DFT results

Within rev-vdW-DF2 on r²SCAN+rVV10 geometries, the reaction Na-O + H2 → Na-H + H-O of one molecule with one Na-O bond in Na2Si2O5 in the amorphous state (at one typical 2.24 Å bond of the attacked NaO5 unit, leaving-group O attached to 1 Si and 3 Na, its other bonds at 86°, 116° and 120° to this one) (remark: not checked against measurements; a learned potential made the glass; other bonds change too; the search is unsure in glasses with a metal; includes a lasting rearrangement of the glass) is found to have an energy of the unreacted molecule adjacent to the bond vs. the isolated molecule and guest-free glass of 0.77 eV. The reaction Si-N + H2 → Si-H + H-N of one molecule with one Si-N bond in hydrogenated amorphous silicon carbon nitride (SiCN:H) with 21 at.% H (model composition Si46N32C26H28) (for one typical Si–N bond of length 1.81 Å, Si bound to 3 N and 1 C, departing N bound to 3 Si, Si–N–Si angles of 113° and 121° to this bond) was studied in rev-vdW-DF2 on r²SCAN+rVV10 geometries (remark: not checked against measurements; the glass is a bond-switching model; other bonds change too; this glass's gap and easiest reactions may be those of defects), where its energy of the unreacted molecule adjacent to the bond vs. the isolated molecule and guest-free glass equals 0.62 eV. Within PBE0-D3(BJ) on r²SCAN+rVV10 geometries, the reaction Si-O + HBr → Si-Br + H-O of one molecule with one Si-O bond in Si42C10O64 model of amorphous silicon oxycarbide containing 9 at.% carbon and no hydrogen (attack on Si bonded to 3 O and 1 C, cleaving one typical 1.66 Å bond to O that bridges 2 Si at 129°) (remark: not checked against measurements; the glass is a bond-switching model) is found to have an energy of the unreacted molecule adjacent to the bond vs. the isolated molecule and guest-free glass of -0.44 eV. The reaction B-O + HCl → B-Cl + H-O of one molecule with one B-O bond in borosilicate glass (Si30B8O72 model, Si:B = 15:4) (for one 1.36 Å bond taken as typical, with O (linking 1 B and 1 Si at 143°) displaced from the attacked B (3-fold coordinated by O)) was studied in r²SCAN on r²SCAN+rVV10 geometries (remark: not checked against measurements; the glass is a bond-switching model), where its energy of the unreacted molecule adjacent to the bond vs. the isolated molecule and guest-free glass equals 0.16 eV. Within r²SCAN on r²SCAN+rVV10 geometries, the reaction P=O + HCl → P(Cl)-OH of one molecule with one P=O bond in phosphosilicate glass with one P to eight Si (modelled as Si32P4O74) (at one 1.45 Å bond picked as typical, with the attacked P bonded to O at 1.45, O at 1.55, O at 1.55 and O at 1.59 Å, and the double bond's O to 1 P) (remark: not checked against measurements; the glass is a bond-switching model) is found to have an energy of the unreacted molecule adjacent to the bond vs. the isolated molecule and guest-free glass of -0.04 eV. The reaction Si-CH3 + HBr → Si-Br + CH4 of one molecule with one Si-CH3 bond in amorphous organosilicate dielectric (SiCOH) containing one -CH3 group per silicon atom (simulated as Si22C22O33H66) (single site chosen for a low-energy transition state: bond length 1.84 Å, Si under attack with 3 O and 1 C neighbors, departing C with 3 H and 1 Si neighbors and angles to the bond of 111°, 111° and 112°) was studied in r²SCAN on r²SCAN+rVV10 geometries (remark: not checked against measurements; the glass is a bond-switching model), where its energy of the unreacted molecule adjacent to the bond vs. the isolated molecule and guest-free glass equals -0.23 eV. The reaction Si-Si + H2 → Si-H + H-Si of one molecule with one Si-Si bond in a-SiO_x with x = 1.5 (simulation cell: Si44O66) (one 2.36 Å bond taken as a low-TS, low-product site, its attacked Si bound to 2 O and 2 Si and its leaving Si bound to 2 O and 2 Si at 100°, 101° and 108° to the bond) was studied in r²SCAN+rVV10 (remark: not checked against measurements; the glass is a bond-switching model), where its energy of the unreacted molecule adjacent to the bond vs. the isolated molecule and guest-free glass equals 0.33 eV. Within rev-vdW-DF2 on r²SCAN+rVV10 geometries, the reaction Si-O + HBr → Si-Br + H-O of one molecule with one Si-O bond in amorphous Hf2Si2O5N2 (at one 1.6 Å bond picked for a low transition state and for a low product, with the attacked Si bonded to 3 O and 1 N, and the leaving O to 1 Si and 1 Hf at an angle of 137° to the bond) (remark: not checked against measurements; a learned potential made the glass; other bonds change too; the search is unsure in glasses with a metal) is found to have an energy of the unreacted molecule adjacent to the bond vs. the isolated molecule and guest-free glass of 0.54 eV.